Computed values

| Formula | Space group | Functional | Theoretical density [g/cm³] | Average nearest-neighbor distance ⟨dNN⟩ [Å] | Unit-cell parameter a [Å] | Unit-cell edge length b [Å] | c-axis lattice parameter [Å] | Mean distance between the palladium site and the 8 closest atoms [Å] |
|---|---|---|---|---|---|---|---|---|
| PdNi₃Si₈ | Cmmm | PBE | 4.946 | 2.372 | 7.782 | 11.28 | 3.879 | 2.475 |